Simulation summary

## TiZnGa [P63/mmc]
r2SCAN results
density of states N(E) averaged over approximately E$_F$ ± 0.4 eV: 0.418 states/eV per atom

## Mg$_2$AgGaSe$_4$(100) surface [I-42m], 14.9 Å slab
PBEsol results
CBM depth below vacuum: 4.9 eV